{"compound": "a-SiO2 with a surface OH coverage of 4.1 per nm²", "system": "RuO4 adsorbed on a full inhibitor layer of octylphosphonic acid (bound by OctPO3H2 + OH* → PC8H18O3* + H2O; 4.1 per nm²), 1.45 nm² supercell, gas pressure 10 Pa", "method": "transition-state theory on optB88-vdW//r²SCAN+rVV10", "remark": "not checked against measurements; one patch of a glass that a learned potential made; the slab has a lower form; with estimated vibrations", "common logarithm of the fraction of sites occupied by the intact molecule at equilibrium at 250 °C, disregarding reactions": -5.8}